{"formula": "Pd3Au3Ga2", "sg": "P-62m", "xc": "r2SCAN meta-GGA", "formation energy [eV/atom]": -0.4}
{"formula": "YCu3P2", "sg": "C2/m", "case": "(001)-oriented surface, 12.7 Å film", "xc": "HSE06 hybrid DFT", "WF [eV]": 2.6}
{"formula": "TaNb2WS8", "sg": "Imm2", "case": "neutral V_{S} center (site 1 of 4), 24-atom cell", "xc": "rVV10", "remark": "doubtful: the cells may differ in a second way, such as a distortion that only some of them made, so their differences needn't come from the stated change", "DOS within ~0.4 eV of E_F [states/eV per atom]": 0.569}
{"formula": "ordered MoSSe0.5Te0.5", "sg": "Cm", "case": "isolated sheet, 1 layer", "xc": "DFT-LDA", "remark": "doubtful", "ionization energy [eV]": 5.8}
{"formula": "MnSn4", "sg": "Fmmm", "case": "neutral O interstitial, 30-atom cell", "xc": "HSE06 hybrid DFT", "remark": "doubtful: the result may have an error that comes from the set-up or the analysis", "highest spin moment of any atom [μB]": 3.854}
{"formula": "CdCl2", "case": "neutral V_{Cd} center in a sheet, 36-atom cell", "xc": "r2SCAN meta-GGA", "CBM depth below vacuum [eV]": 8.3}
{"formula": "CoCu4Al5", "sg": "C2/m", "case": "(010)-oriented surface, 6.0 Å film", "xc": "HISS", "remark": "doubtful: it includes the strain energy of another functional's geometry", "surface energy σ [J/m2]": 1.6}
{"formula": "Ru2CoNi2Al5", "sg": "P4mm", "xc": "r2SCAN meta-GGA", "V/N [Å³/atom]": 12}
{"formula": "ordered W0.5Mo0.5S0.25Te1.75", "sg": "P1", "case": "neutral H_{i} center, 24-atom cell", "xc": "r²SCAN+rVV10", "maximum host-atom displacement [angstrom]": 0.314}
{"formula": "Ca2Pd7GaP3", "sg": "I-4m2", "case": "neutral Pd_{P} center (4-fold site), 26-atom cell", "xc": "DFT (PBEsol)", "DOS within ~0.4 eV of E_F [states/eV per atom]": 0.427}
{"formula": "BaAu2InBi", "sg": "I-4m2", "case": "(100)-oriented surface, 9.4 Å film", "xc": "HISS+SOC", "WF [eV]": 3.8}
{"formula": "Ti3Ir2NiInAl2", "sg": "Amm2", "case": "neutral Al_{Ir} center, 27-atom cell, from the pure elements", "xc": "PET-OMat-S (machine-learned potential)", "formation energy E_f [eV]": 1.3}
{"formula": "La2VPt3Si4", "sg": "P-4m2", "case": "Zn_{Si} center (site 2 of 3), 1 in 16", "xc": "SevenNet-0 (machine-learned potential)", "substitutional energy [eV]": 0.4}
{"formula": "Zr3Si3N8", "sg": "R3", "case": "C_{N} center (next to 3 Zr), 1 in 16", "xc": "r2SCAN meta-GGA", "net spin magnetisation per cell [μB]": 0.999, "highest spin moment of any atom [μB]": 0.205}
{"formula": "Ba2TaS2Se2", "sg": "I4/mmm", "case": "(100)-oriented surface, 11.9 Å film", "xc": "HSE06 hybrid DFT", "remark": "doubtful: it includes the strain energy of another functional's geometry", "surface energy σ [J/m2]": 0.5}
{"formula": "YAlGe", "sg": "I4/mmm", "case": "La_{Y} center, 1 in 10", "xc": "HSE06 hybrid DFT", "remark": "doubtful: it includes the strain energy of another functional's geometry", "substitutional energy [eV]": 0.2}
{"formula": "Zn3CuS4", "sg": "P-43m", "xc": "HSE06 hybrid DFT", "excess enthalpy over a mechanical mixture of F-43m ZnS and F-43m CuS [meV per atom]": 61.26}
{"formula": "ordered Mg0.5Zn0.5S0.75Te0.25", "sg": "Cm", "xc": "HSE06 hybrid DFT", "electron band mass [mₑ]": 0.21}
{"formula": "ScFe6Ge4", "sg": "R-3m", "case": "(0001)-oriented surface, 6.5 Å film", "xc": "DFT (PBEsol)", "remark": "not the ground state", "DOS within ~0.2 eV of E_F [states/eV per atom]": 1.181, "spin polarization ratio near the Fermi energy [%]": -4.43, "highest spin moment of any atom [μB]": 2.066}
{"formula": "BeZn2Te3", "sg": "Imm2", "case": "(100)-oriented surface, 10.4 Å film", "xc": "r²SCAN+rVV10", "remark": "doubtful: it includes the strain energy of another functional's geometry", "surface energy σ [J/m2]": 0.5}
{"formula": "Zr4NiCu", "sg": "P4/mcc", "case": "(101)-oriented surface, 8.0 Å film", "xc": "HISS+SOC", "DOS within ~0.2 eV of E_F [states/eV per atom]": 0.883}
{"formula": "TiNi3Si4", "sg": "Pm", "case": "neutral Ti_{i} center, 32-atom cell, from the pure elements", "xc": "r2SCAN meta-GGA", "remark": "doubtful: a label or description may not fit the structure that was computed", "formation energy E_f [eV]": -0.8}
{"formula": "Cu3Au-type TiIr3", "case": "Rh_{Ti} center, 1 in 8", "xc": "MS-B86bl", "DOS within ~0.4 eV of E_F [states/eV per atom]": 0.699}
{"formula": "BaCaMgAu2", "sg": "I-4m2", "case": "Ag_{Mg} center, 1 in 5", "xc": "HSE06 hybrid DFT", "DOS within ~0.4 eV of E_F [states/eV per atom]": 0.503}